formula, space group, functional, result
C5H6OS, #14, r2SCAN+rVV10, splitting of the top two valence bands 0.00 eV
La2Pd2GeBi, P-6m2, r2SCAN, reflectance (λ = 450 nm) 39 %; reflectance (λ = 550 nm) 34 %; reflectance (λ = 633 nm) 43 %; reflectance (λ = 650 nm) 46 %
K6NiSi2O8, #2, r2SCAN+U, electron band mass 4.50 m_e
Na3Y2CrO6, C2/m, r2SCAN+U, energy above the ground-state hull 63 meV per atom; ρ 4.34 g cm⁻³
C24H40N2O12, #2, r2SCAN with spin–orbit coupling, valence-band spin splitting Δ_v 0.00 meV; spin-splitting coefficient α_VB 0.00 eV Å; magnitude of the conduction-band spin splitting 0.00 meV; spin-splitting coefficient α for conduction electrons 0.00 eV Å
BaLaCuTeSeS, #62, r2SCAN+rVV10, splitting of the top two valence bands 0.01 eV
β-Sn, -, r2SCAN, imaginary part of the dielectric constant due to interband transitions at 3 eV 5.6; imaginary part of the dielectric constant due to interband transitions at 5 eV 4.2
TaO2(OH), P1, r2SCAN with spin–orbit coupling, valence-band spin splitting Δ_v 0.00 meV; split-off gap in the conduction band 0.43 eV; magnitude of the conduction-band spin splitting 10 meV; spin-splitting coefficient α for conduction electrons 0.17 eV Å